Simulation summary

1. Ti3W3Si4 in Amm2, #38: PBEsol Debye temperature from elastic constants 499.6 K
2. W5Ru in Cmmm, #65: PBEsol bulk modulus B_0 318 GPa
3. Fe7Al2 in P-3m1: r2SCAN-L total magnetic moment per atom 1.8 μB/atom
4. NaIr2 in Fd-3m, #227: PET-MAD-S 1.6 (machine-learned potential) cell volume per atom 17 Å³ per atom
5. Sr2NiCuSb2 in P-6m2, #187: PBEsol (remark: without LO-TO splitting) maximum zone-center phonon frequency (no LO-TO splitting) 216 cm⁻¹
6. ordered GeS0.75Te0.25 in C2/m, #12: rSCAN (remark: doubtful: it includes the strain energy of another functional's geometry) formation energy per atom -0.1 eV per atom
7. Cd2Be4S5Se in R3m, #160: r2SCAN hole eff. mass (directional harmonic avg.) 0.745 m_e
8. In2Al4AsPSb4 in Cm: LAK (remark: doubtful: the gap is so narrow that the bands may be inverted) hole eff. mass (directional harmonic avg.) 0.181 m_e
9. RbVF3 in Pm-3m: r2SCAN+D3(BJ) largest atomic spin magnetic moment 2.413 Bohr magnetons
10. zinc blende aluminum arsenide, shear strain of +3.6% between the [001] and [110] directions: PBEsol on HSE06 bands+SOC direction-averaged μ_e at room temperature 442.9 cm2/V·s, p-type carrier mobility at room temperature (orientational average) 365.0 cm2/V·s [experimental value: unstrained AlAs (zincblende, F-43m): electron mobility 280 cm²/(V s) (300 K), hole mobility 100 cm²/(V s)]
11. CsGeSbI6 in P312, #149: PBEsol cell volume per atom 48 Å³ per atom
12. Fr2CsScF6 in I4/m, #87: PET-MAD-S 1.6 (machine-learned potential) (remark: doubtful: the cell and its end members may not have kept one structure) ΔE_mix vs. I4/m Fr3ScF6 and I4/m Cs3ScF6 -46.63 meV/atom
13. HfAuCuIn in F-43m, #216: PET-OMAD-S (machine-learned potential) G_VRH 27.95 GPa, Young's modulus (Voigt–Reuss–Hill average) 78.37 GPa, single-crystal elastic constant C11 145.8 GPa, single-crystal elastic constant C12 127.2 GPa, single-crystal elastic constant C44 55.87 GPa, polycrystalline Poisson's ratio ν (Hill average) 0.402
14. Ta2AgCl12 in P-1, #2: rVV10 cell volume per atom 25 Å³ per atom
15. rutile germanium dioxide, uniaxial strain ε = +0.8% along [001]: HSE06 computed minimum vertical band gap 3.598 eV [experimental value: unstrained GeO2 (rutile, P42/mnm): band gap 4.68 eV]
16. Ge6S2Se3Te in P2/m: r2SCAN formation energy per atom -0.1 eV per atom